Ru-decorated Σ13 [-111](431) symmetrical tilt boundary in fcc copper, substituting for Cu, 1.02 solute atoms per nm²; r2SCAN (remark: the functionals differ on the solute's moment); Ru impurity moment 0.68 μ_B